Simulation summary

| formula | system | functional | remark | result |
|---|---|---|---|---|
| TiN(001)/amorphous ZrO2/TiN(001) with an excess of 5.2 O atoms nm⁻² | Zr atom (bonded to 5 O at 2.06 to 2.33 Å and 2 N at 2.09 to 2.73 Å; bonded to the added N; 2.7 Å into the amorphous ZrO2 from the electrode's outer plane) at N on O's site (2.0 Å into the amorphous ZrO2 from the electrode's outer plane) in a stack | r2SCAN ΔSCF | atoms' shifts narrowly missed their lab check; one small model of the interface; the shift's zero is unsure by a few tenths of an eV | Zr 3d binding energy shift with respect to the average in defect-free amorphous ZrO2 at 3–5.5 Å from the metal -0.27 eV |
| orthorhombic Hf0.5Zr0.5O2(100) on amorphous SiO2 | Zr atom (bonded to 6 O at 2.05 to 2.22 Å and 1 Cl at 2.40 Å; bonded to the added Cl; 1.7 Å into the orthorhombic Hf0.5Zr0.5O2 from the interface) at an O vacancy with added Cl (charge +1; 0.6 Å into the orthorhombic Hf0.5Zr0.5O2 from the interface) in a stack | r2SCAN ΔSCF on HSE06 geometries | atoms' shifts narrowly missed their lab check; one small model of the interface; the alloy is an ordered stand-in | Zr 3d BE shift with respect to the mean line of pristine o-Hf0.5Zr0.5O2 0.09 eV |
| zircon-type ZrSiO4 | F-vacancy pair (F_O–Vac_O), charge -1, atom: Zr with 6 O at 2.12 to 2.30 Å and 1 F at 2.28 Å, 2.3 Å from the defect | HSE06 ΔSCF on r2SCAN geometries | such values missed their lab check, which had only other elements; less sure, as charge may have moved towards the hole | Zr 3d core-electron binding energy shift (ΔCEBE) relative to the pristine lattice -1.77 eV |
| cubic scandium sesquioxide | Zr atom occupying a Sc lattice site, charge -1, on the Sc site with 6 O at 2.08 to 2.16 Å, atom: Zr with 6 O at 2.07 to 2.35 Å, part of the defect | r2SCAN ΔSCF | such values missed their lab check, which had only other elements | Zr 3d core-level binding energy shift relative to substitutional Zr on the Sc site in charge state +1 -1.92 eV; initial-state component of the Zr 3d XPS chemical shift, referenced to zirconium substituting for scandium in the +1 charge state -1.17 eV; final-state relaxation contribution to the Zr 3d BE shift (reference: Zr on the Sc sublattice at charge +1) -0.75 eV |